BaPdF5 (space group C2/c) | r2SCAN and HSE06 | strongest infrared line: 331 cm-1 | strongest infrared line's intensity: 508 km/mol | total infrared intensity: 1720 km/mol | highest polar longitudinal frequency: 609 cm-1
CaCuSeF (space group P4/nmm, #129) | r²SCAN | strongest infrared line: 254 cm-1 | strongest infrared line's intensity: 480 km/mol | total infrared intensity: 1262 km/mol | highest polar longitudinal frequency: 431 cm-1
trirutile Al2TeO6 | r²SCAN | strongest infrared line: 541 cm-1 | strongest infrared line's intensity: 2448 km/mol | total infrared intensity: 7209 km/mol | highest polar longitudinal frequency: 861 cm-1
YZnAsO (space group P4/nmm, #129) | r²SCAN | strongest infrared line: 361 cm-1 | strongest infrared line's intensity: 1500 km/mol | total infrared intensity: 3230 km/mol | highest polar longitudinal frequency: 560 cm-1
Ba2GeS5 (space group Cm, #8) | r2SCAN+rVV10 and r2SCAN | strongest infrared line: 428 cm-1 | strongest infrared line's intensity: 247 km/mol | total infrared intensity: 1849 km/mol | highest polar longitudinal frequency: 494 cm-1
NaCrGe2O6 (space group C2/c) | r2SCAN+U and HSE06 | strongest infrared line: 720 cm-1 | strongest infrared line's intensity: 1203 km/mol | total infrared intensity: 6530 km/mol | highest polar longitudinal frequency: 954 cm-1
Y2Ge2O7 (space group P43212) | r²SCAN | strongest infrared line: 676 cm-1 | strongest infrared line's intensity: 1709 km/mol | total infrared intensity: 7984 km/mol | highest polar longitudinal frequency: 896 cm-1
LaGaTiO5 (space group C2/c, #15) | r²SCAN | strongest infrared line: 267 cm-1 | strongest infrared line's intensity: 1410 km/mol | total infrared intensity: 10869 km/mol | highest polar longitudinal frequency: 763 cm-1
AgTaO3 (space group R3c, #161) | r²SCAN | strongest infrared line: 133 cm-1 | strongest infrared line's intensity: 2012 km/mol | total infrared intensity: 9691 km/mol | highest polar longitudinal frequency: 770 cm-1
Y2CF2 (space group P-3m1, #164) | r²SCAN | strongest infrared line: 361 cm-1 | strongest infrared line's intensity: 2502 km/mol | total infrared intensity: 5647 km/mol | highest polar longitudinal frequency: 589 cm-1
HfCl4 (space group P2/c, #13) | r2SCAN+rVV10 and r2SCAN | strongest infrared line: 266 cm-1 | strongest infrared line's intensity: 184 km/mol | total infrared intensity: 771 km/mol | highest polar longitudinal frequency: 399 cm-1
HoCrO3 (space group Pnma, #62) | r2SCAN+U and HSE06 | strongest infrared line: 476 cm-1 | strongest infrared line's intensity: 624 km/mol | total infrared intensity: 4328 km/mol | highest polar longitudinal frequency: 730 cm-1
anorpiment (As2S3) | r2SCAN+rVV10 and r2SCAN | strongest infrared line: 306 cm-1 | strongest infrared line's intensity: 390 km/mol | total infrared intensity: 1024 km/mol | highest polar longitudinal frequency: 392 cm-1
ZnC8O4F4·4H2O (space group P-1, #2) | r2SCAN+rVV10 and r2SCAN | strongest infrared line: 3050 cm-1 | strongest infrared line's intensity: 4693 km/mol | total infrared intensity: 20677 km/mol | highest polar longitudinal frequency: 3758 cm-1
C5H9DyN2O8 (space group C2221, #20) | r2SCAN+rVV10 and r2SCAN | strongest infrared line: 1625 cm-1 | strongest infrared line's intensity: 1611 km/mol | total infrared intensity: 14497 km/mol | highest polar longitudinal frequency: 3481 cm-1
IO2 (space group P21/c, #14) | r2SCAN+rVV10 and r2SCAN | strongest infrared line: 557 cm-1 | strongest infrared line's intensity: 370 km/mol | total infrared intensity: 2393 km/mol | highest polar longitudinal frequency: 828 cm-1
MgZn3Te4 (space group I-42m, #121) | r2SCAN+rVV10 and r2SCAN | strongest infrared line: 260 cm-1 | strongest infrared line's intensity: 368 km/mol | total infrared intensity: 1357 km/mol | highest polar longitudinal frequency: 277 cm-1
Cs2VF6 (space group Immm, #71) | r2SCAN+U and HSE06 | strongest infrared line: 598 cm-1 | strongest infrared line's intensity: 568 km/mol | total infrared intensity: 2094 km/mol | highest polar longitudinal frequency: 660 cm-1
cupromolybdite (Cu3Mo2O9) | r2SCAN and HSE06 | strongest infrared line: 693 cm-1 | strongest infrared line's intensity: 1740 km/mol | total infrared intensity: 9639 km/mol | highest polar longitudinal frequency: 1013 cm-1
Sr2Ca2SbAsO (space group I4mm, #107) | r2SCAN+rVV10 and r2SCAN | strongest infrared line: 341 cm-1 | strongest infrared line's intensity: 1457 km/mol | total infrared intensity: 3470 km/mol | highest polar longitudinal frequency: 387 cm-1
SrMnSeO6 (space group P312, #149) | r2SCAN+U and HSE06 | strongest infrared line: 495 cm-1 | strongest infrared line's intensity: 3007 km/mol | total infrared intensity: 6337 km/mol | highest polar longitudinal frequency: 746 cm-1
Li16Ta2ON8 (space group R-3, #148) | r²SCAN | strongest infrared line: 700 cm-1 | strongest infrared line's intensity: 4609 km/mol | total infrared intensity: 16833 km/mol | highest polar longitudinal frequency: 837 cm-1
wurtz-stannite Ag2CdSnS4 | r2SCAN+rVV10 and r2SCAN | strongest infrared line: 330 cm-1 | strongest infrared line's intensity: 296 km/mol | total infrared intensity: 1828 km/mol | highest polar longitudinal frequency: 366 cm-1
Cu2MgSiTe4 (space group I-42m, #121) | r2SCAN+rVV10 and r2SCAN | strongest infrared line: 244 cm-1 | strongest infrared line's intensity: 563 km/mol | total infrared intensity: 1321 km/mol | highest polar longitudinal frequency: 370 cm-1